DFT results

TiTaS₃Te in P3m1 | LDA (remark: doubtful: it includes the strain energy of another functional's geometry) | formation energy -1.1 eV per atom
GaAlN₂ in P3m1 | PET-OMAD-S (machine-learned potential) (remark: without LO-TO splitting) | highest zone-center phonon frequency 692 cm⁻¹
HoPtBi in F-43m | WC (remark: doubtful: the average over energy may be far from the value at the Fermi level itself, and can even change the other way) | density of states within about 0.4 eV of the Fermi level 3.416 states/eV per atom
Hf₂ZrTaO₈ in Pmm2, under biaxial strain of +1% in the (001) plane | PBE | volume 11 Å³ per atom
Cu3Au-type Ni₃Mn | PW91 | net magnetic moment 1.1 μB per atom [experiment: saturation moment per atom = 1.02 μB (atomically ordered)]
TiGe in F-43m | PBEsol | volume 24 Å³ per atom
titanium disulfide, two-dimensional structure, keeping the TiSe₂ lattice | HSEsol | electron affinity 5.5 eV
zinc-blende GaP in F-43m | PBEsol+D3(BJ) | static dielectric constant 12 [experiment: static permittivity = 11.2 (300 K)]
MgHg₃S₄ in Pm | r2SCAN | theoretical smallest direct gap 0.495 eV
Au₂O₃F in R-3m | PBEsol | density 8.082 g/cm³ | mean distance to the nearest neighbour 2.103 Å | lattice constant a 6.720 Å | lattice constant c 14.53 Å | mean distance from the F site to its 6 nearest neighbours 2.688 Å
SnSe, sheet | PBE (remark: without LO-TO splitting) | highest zone-center phonon frequency 223 cm⁻¹
magnesium germanium nitride in P3m1 | r2SCAN+D3(BJ) | volume 12 Å³ per atom